First-principles data

InFeTa2O8 (Cm) by PBEsol+DMFT => max. long-lived d moment (PM state) 4.729 Bohr magnetons, largest instantaneous d-shell moment m_inst 4.755 Bohr magnetons
Ti4AlSiN2(11-20) slab (P-6m2), slab thickness = 5.9 Å by DFT (r2SCAN) => avg. NN distance rNN 2.146 Å, film thickness measured between the outermost atomic centers 4.809 Å, shortest interatomic distance 1.913 Å
Hf6NbC7 (R-3m), neutral point defect V_Hf (site 2 of 3), 42-site supercell by DFT (r2SCAN) => average outward breathing displacement of the defect's nearest neighbours 0.122 Å, maximum change in position of a host atom 0.126 Å
Ba5Zn4Ga (P4/mmm), (110) surface, 11.3 Å film by r²SCAN+SOC => DOS within ~0.2 eV of EF 0.832 states/eV per atom
Sc4PtAu2Zn (R-3m) by DFT (r2SCAN) => average volume per atom 19 Å^3/atom
HfTiSi2O8 (P3), neutral O vacancy (site 3 of 4), 36-atom cell, from the pure elements by DFT (r2SCAN) => E_f 6.1 eV
LaCoPdSb2 (P4/nmm), (110) surface, 6.8 Å film by r²SCAN+rVV10 => surface formation energy 1.3 J m⁻²
Ta2Pt9Ag (P4/mmm), neutral point defect V_Pt (site 1 of 4), 24-atom cell, μi = μi(pure element) by DFT (PBEsol) => E_f 1.6 eV
Zn4HgSeTe4 (P1) by vdW-DF-cx => conduction-band effective mass 0.07 m_0
theta-TaN (P-6m2), K substituting for Ta, 1 in 18 by PET-OMAD-S (machine-learned potential) => substitution energy E_sub 5.1 eV
ZrRh3Zn2 (P-3m1), point defect Nb_Zr, site fraction 1/6 by r²SCAN+SOC => DOS within ~0.4 eV of EF 0.345 states/eV per atom
MgAg6Bi (P-6m2), point defect Au_Ag (site 2 of 2), site fraction 1/18 by DFT (r2SCAN) => substitution energy E_sub -0.3 eV
InAl3P4 (Pm), point defect Si_Al (site 2 of 3), site fraction 1/12 by DFT (r2SCAN) => substitution energy E_sub 2.3 eV
Mo4C3 (R3m), neutral point defect V_Mo (site 3 of 4), Mo-rich limit, 28-atom supercell by DFT-LDA (remark: doubtful: it includes the strain energy of another functional's geometry) => E_f 3.1 eV
HfN (P63/mmc), (10-10) surface, 5.4 Å film by DFT (r2SCAN) => vacuum work function 4.0 eV; vs measured: HfN (Fm-3m): work function = 3.7 eV
CaSb2F12 (C2) by rVV10 (remark: without LO-TO splitting) => highest-frequency Γ mode without LO–TO splitting 651 cm-1
Y2InAlN4 (Pm), neutral N vacancy (site 4 of 4), 32-atom cell, from the pure elements by hybrid DFT (HSE06) (remark: doubtful: it includes the strain energy of another functional's geometry) => E_f 2.2 eV
SbAsTe3 (C2/m) by r²SCAN+D3(BJ) => ΔEf 0.0 eV/atom
Hf2N (P-3m1), (10-10) surface, 8.3 Å film by hybrid DFT (HSE06) => calculated energy band gap 0.0 eV
Ti2ZnSn (I4/mmm) by DFT (PBEsol) => DOS within ~0.4 eV of EF 0.791 states/eV per atom
KNaPdS2 (Cmc2_1) by PET-OMat-S (machine-learned potential) => ΔEf -0.9 eV/atom
Ca2PtO4 (Pbam), F substituting for O (next to 2 Pt), 1 in 16 by DFT (PBEsol) => calculated electronic gap between occupied and empty levels 0.123 eV
La3IrAu(110) slab (Cmcm), slab thickness = 11.9 Å by BEEF-vdW => calculated energy band gap 0.0 eV
α-copper indium selenide, point defect Ni_Cu, 25% Ni doping by PBEsol+DMFT => max. long-lived d moment (PM state) 0.923 Bohr magnetons, largest instantaneous d-shell moment m_inst 1.038 Bohr magnetons